Simulation summary

GaZn5Ca6 in C2/m, #12, Mg replacing Zn (MgZn) (site 2 of 3), sublattice concentration 1/15 by hybrid DFT (HSE06) => substitution energy 0.32 eV
Hg3CdMgS5 in R3m, #160, Se replacing S (SeS) (next to 1 Cd and 3 Hg), sublattice concentration 1/20 by N12 (remark: doubtful: it includes the strain energy of another functional's geometry) => substitution energy -0.04 eV
antiperovskite InLa3O, Cd replacing In (CdIn), sublattice concentration 1/8 by DFT (PBEsol) => substitution energy 0.72 eV
ordered Ba0.5Sr0.5Ge in Pmc2_1, #26, K replacing Ba (KBa), sublattice concentration 1/8 by PET-MAD-S 1.6 (machine-learned potential) => substitution energy 1.08 eV
SnAuCu in I4/mmm, #139, Pd replacing Cu (PdCu), sublattice concentration 1/10 by PET-MAD-S 1.6 (machine-learned potential) => substitution energy -0.68 eV
Cu2C3S3 in P-1, #2, Ge replacing C (GeC) (site 3 of 3), sublattice concentration 1/12 by DFT (PBEsol) => substitution energy 2.17 eV
In6ScY in P4/mmm, #123, Cd replacing In (CdIn) (next to 8 In and 4 Y), sublattice concentration 1/24 by SevenNet-0 (machine-learned potential) => substitution energy 0.09 eV
B2 OsSi, Ru replacing Os (RuOs), sublattice concentration 1/16 by DFT (PBEsol) => substitution energy -0.58 eV
CdCs3Cl5 in I4/mcm, #140, Ga replacing Cd (GaCd), sublattice concentration 1/4 by DFT (PBEsol) => substitution energy 1.11 eV
Al3B3P4As2 in Cm, #8, Ni replacing Al (NiAl) (site 1 of 3), sublattice concentration 1/6 by r²SCAN+rVV10 => substitution energy 0.68 eV
CoHfSi in Pnma, #62, Au replacing Co (AuCo), sublattice concentration 1/8 by hybrid DFT (HSE06) => substitution energy 0.44 eV
ordered SnS1.5Se0.5, Bi replacing Se (BiSe) in a sheet, sublattice concentration 1/6 by PET-OMat-S (machine-learned potential) => substitution energy 1.72 eV
Pb2ZrTiO6 in Cm, Sb substituting for Zr, 1 in 4 by DFT (PBEsol) => substitution energy 7.10 eV
Na2KBO3 in Pmmn, #59, Sr replacing Na (SrNa), sublattice concentration 1/8 by DFT (r2SCAN) => substitution energy 0.85 eV
GeBi4Te7 in P-3m1, #164, Sc replacing Bi (ScBi) (site 2 of 2), sublattice concentration 1/12 by hybrid DFT (HSE06) (remark: doubtful: it includes the strain energy of another functional's geometry) => substitution energy -2.94 eV
Tl2GeF6 in Fm-3m, #225, Cl replacing F (ClF), sublattice concentration 1/24 by SevenNet-0 (machine-learned potential) => substitution energy 1.99 eV
ZnBa2NAs in P2_1/m, #11, In replacing Zn (InZn), sublattice concentration 1/8 by hybrid DFT (HSE06) => substitution energy 1.10 eV
Sn3Nb4 in I4/mmm, #139, Al replacing Sn (AlSn) (14-fold site), sublattice concentration 1/15 by r²SCAN+rVV10 (remark: doubtful) => substitution energy -0.21 eV
RbCoF3 in P4/mmm, Cu substituting for Co, 1 in 6 by r²SCAN-L (remark: doubtful: it includes the strain energy of another functional's geometry) => substitution energy -0.16 eV
CuAlSTe in I212121, Cd substituting for Al, 1 in 8 by PBEsol+D3(BJ) (remark: doubtful: it includes the strain energy of another functional's geometry) => substitution energy 1.01 eV
ordered Sn0.375Ge0.375Si0.25 in Pm, #6, Sb replacing Sn (SbSn) (next to 1 Ge, 1 Si and 2 Sn), sublattice concentration 1/12 by DFT (r2SCAN) (remark: doubtful) => substitution energy 0.20 eV
ScBa2P2 in C2/c, #15, C replacing P (CP), sublattice concentration 1/12 by PET-OMAD-S (machine-learned potential) => substitution energy 2.81 eV
CaOBr, Te substituting for Br in a sheet, 1 in 8 by MACE-MPA-0 (machine-learned potential) => substitution energy 2.69 eV
GaPt3Sc4 in R-3m, #166, Si replacing Ga (SiGa), sublattice concentration 1/4 by DFT (r2SCAN) => substitution energy 0.23 eV
NaAgF6 in R-3, Mg substituting for Na, 1 in 4 by PET-OMat-S (machine-learned potential) => substitution energy -3.63 eV
B4C in Cm, #8, Ga replacing C (GaC) (site 1 of 3), sublattice concentration 1/12 by PET-OMat-S (machine-learned potential) => substitution energy 2.85 eV
WTiC2 in Pmm2, Ta substituting for Ti, 1 in 8 by DFT (r2SCAN) => substitution energy -0.23 eV
TlKO2 in R-3m, #166, In replacing Tl (InTl), sublattice concentration 1/13 by DFT-LDA (remark: doubtful: it includes the strain energy of another functional's geometry) => substitution energy -2.23 eV
ordered Si0.5Ge0.25Sn0.25 in Fmm2, #42, In replacing Si (InSi), sublattice concentration 1/16 by MS1 (remark: doubtful: it includes the strain energy of another functional's geometry) => substitution energy 0.53 eV
Co20Al3B6 in Fm-3m, Br substituting for B, 1 in 6 by hybrid DFT (HSE06) (remark: doubtful: it includes the strain energy of another functional's geometry) => substitution energy 3.68 eV
Mo3Al8 in C2/m, Li substituting for Al (site 4 of 4), 1 in 24 by r²SCAN+SOC => substitution energy 1.14 eV
HgBeS2 in P-4m2, #115, Ga replacing Be (GaBe), sublattice concentration 1/8 by DFT-LDA (remark: doubtful: it includes the strain energy of another functional's geometry) => substitution energy 1.73 eV